First-principles data

Compound; Case; Method; Remark; Quadrupole coupling C_Q of ¹¹⁵In [MHz]; Field-gradient asymmetry η
amorphous InGaZnO4 generated with a cooling rate of 270 K/ps; "In atom (neighbours O at 2.12, 2.25, 2.26, 2.28 and 2.30 Å; H at 1.90 Å; nearest metal Ga at 2.99 Å; 1.9 Å from the defect) at interstitial H (charge -1; as H on metal; nearest metals In at 1.9 Å, In at 1.9 Å, Zn at 2.9 Å, Ga at 3.1 Å and Zn at 3.7 Å)"; HSE06 on r2SCAN geometries; "such values missed their lab check, which had only other elements; a learned potential made the glass; usually not the lowest form at this charge"; -251; 0.66